formula, case, functional, Se-Cl internuclear distance [Å], Se-O internuclear distance [Å], θ(Cl–Se–O) [deg]
gaseous SeCl(OMe), name: chloro(methoxo)selenium, ωB97X-D3(BJ), 2.161, 1.760, 100